Compound	Symmetry	Method	n(Se 4p) per atom summed over filled states	Selenium 4p band centre (filled states only, Fermi level at zero) [eV]
In4MgSe8Sn	R3m	r²SCAN+rVV10	4.6	-3.47